Simulation summary

* vacuum-separated ZrO2 (011) slab containing 8 cation planes and constructed from the non-centrosymmetric orthorhombic structure (space group Pca2_1), polar axis c, with 3 × (O added as a peroxide) on each face per 38 Å² cell: r2SCAN+rVV10 (remark: not checked against measurements) interlayer relaxation between cation layers 1 and 2 relative to the bulk (numbered from the positive polar surface) -7.1 %, interlayer relaxation between cation layers 2 and 3 relative to the bulk (numbered from the positive polar surface) 5.3 %, interlayer relaxation between cation layers 3 and 4 relative to the bulk (numbered from the positive polar surface) -1.2 %, interlayer relaxation between cation layers 4 and 5 relative to the bulk (numbered from the positive polar surface) 2.6 %, interlayer relaxation between cation layers 5 and 6 relative to the bulk (numbered from the positive polar surface) -1.6 %, interlayer relaxation between cation layers 6 and 7 relative to the bulk (numbered from the positive polar surface) 8.1 %
* slab model of the monoclinic Hf0.5Zr0.5O2 (-111) surface (P21/c, free-standing, 3 cation layers), Hf and Zr in alternate planes, with 4 × (O replaced by 2 F) on each face per 44 Å² cell: r2SCAN+rVV10 (remark: not checked against measurements) bulk-referenced out-of-plane strain between cation planes 1 and 2 (labeled from the surface, two-face average) 5.5 %
* substrate-free HfO2 film 8 cation layers thick, cut parallel to the (100) plane of the tetragonal P42/nmc crystal, indexed on a 3.6 × 3.6 × 5.2 Å cell, at -3% biaxial strain, bare: r2SCAN+rVV10 (remark: this method missed its lab check; the film left that phase as it relaxed, and what it became depends on the search) bulk-referenced out-of-plane strain between cation planes 1 and 2 (labeled from the surface, two-face average) 0.7 %, bulk-referenced out-of-plane strain between cation planes 2 and 3 (labeled from the surface, two-face average) 9.9 %, bulk-referenced out-of-plane strain between cation planes 3 and 4 (labeled from the surface, two-face average) 10.1 %, bulk-referenced out-of-plane strain between cation planes 4 and 5 (labeled from the surface, two-face average) 7.8 %
* a free-standing (100) film of 6 cation layers cut from β (C2/m) Ga2O3, indexed on a 12.2 × 3.0 × 5.8 Å cell, 2×1 cell, with 1 H2O taken up on each face per 35 Å² cell: r2SCAN+rVV10 (remark: not checked against measurements) bulk-referenced out-of-plane strain between cation planes 1 and 2 (labeled from the surface, two-face average) 0.0 %, bulk-referenced out-of-plane strain between cation planes 2 and 3 (labeled from the surface, two-face average) -0.8 %, bulk-referenced out-of-plane strain between cation planes 3 and 4 (labeled from the surface, two-face average) 0.0 %
* freestanding anatase (I41/amd) TiO2 (101) slab with 4 cation layers, 2×1 cell, with 2 HF taken up on each face per 39 Å² cell: r2SCAN+rVV10 (remark: not checked against measurements) bulk-referenced out-of-plane strain between cation planes 1 and 2 (labeled from the surface, two-face average) 0.5 %, bulk-referenced out-of-plane strain between cation planes 2 and 3 (labeled from the surface, two-face average) 0.5 %